Calculated properties

Q: What does PBEsol0 give for BiTaO4 (bismuth orthotantalate) (Cmmm) (started as Cmmm)?
A: The computed energy gap is 3.5 eV.
In the lab, BiTaO4 (phase not stated) shows a band gap of 2.6 eV.